r2SCAN+rVV10 predicts that a gain peak (mostly the antisymmetric C-H stretch of CH3 bonded to Ge) in the infrared difference spectrum (after less before, reacting groups only, field normal to the surface, 20 cm-1 line width) of the step GeH3CH3(g) → GeH2CH3* + H* (at the two atoms of one dimer (bare Si and bare Si)) on clean (2 × 1) Si(001) surface (cell covering 2.4 square nanometres) (remark: not checked against measurements; the product may have lower forms) has an increase in infrared intensity per cell (equivalent single line of the same height) of 2.6 km/mol.

r2SCAN+rVV10 gives a gain peak (mostly the antisymmetric C-H stretch of CH3 bonded to N; the 3rd highest in wavenumber of 3 such) in the infrared difference spectrum (after less before, reacting groups only, field normal to the surface, 20 cm-1 line width) of the step N-H* + Hf(NMe2)4 → N-Hf(NMe2)3* + HNMe2 on AlN(101̄0) fully covered with Al–NH₂ and N–H groups (one adsorbate per top-layer Al or N) (cell covering 0.9 square nanometres) (remark: not checked against measurements; noisy force constants; the product may have lower forms) an increase in infrared intensity per cell (equivalent single line of the same height) of 110 km/mol.